First-principles data

bixbyite In$_2$O$_3$, O$_{\mathrm{i}}$ center, charge +1, spin 1/2, about C1 symmetry, nucleus: O with 1 O at 1.32 Å and 2 In at 2.18 to 2.32 Å, part of the defect and with the most spin; HSE06; p-projected spin magnetization within the atom's PAW sphere 0.461 electrons